First-principles data

* ordered ZnZr₀.₅Ti₀.₅O₃ (C2/m, monoclinic): r²SCAN+D3(BJ) (remark: doubtful: the cell and its end members may not have kept one structure) enthalpy of mixing ΔH_mix from the C2/m end members ZnZrO₃ and ZnTiO₃ 24.92 meV atom⁻¹